A vanadium-on-silicon substitution paired with a carbon interstitial in 4H-SiC (4H polytype, charge +2, spin 1/2, on the quasi-cubic site of Si, about Cs symmetry, nucleus: C with 1 C at 1.46 Å, 3 Si at 1.91 to 2.17 Å and 1 V at 2.13 Å, 2.13 Å from the atom with the most spin) was studied in DD-PBE0 on HSE06 geometries, where its ¹³C Fermi contact term a equals -9.17 MHz, its b(¹³C) (where A∥ = a + 2b) equals 6.87 MHz and its ∫(ρ↑ − ρ↓) dV over the atom's Voronoi cell equals 0.064 electrons.

A substitutional ruthenium atom (Ru$_{C}$) in C (space group Fd$\bar{3}$m) (charge -1, spin 1/2, about C3v symmetry, nucleus: C with 4 C at 1.52 to 1.55 Å, 4.03 Å from the atom with the most spin, mean of 3 alike) was studied in HSE06, where its ¹³C Fermi contact term a equals 17.9 MHz, its b(¹³C) (where A∥ = a + 2b) equals 1.18 MHz, its ∫(ρ↑ − ρ↓) dV over the atom's Voronoi cell equals 0.010 electrons, its N$_s$↑ − N$_s$↓ in the atom's PAW sphere equals 0.002 electrons and its spin-up minus spin-down p occupation in the atom's PAW sphere equals 0.005 electrons.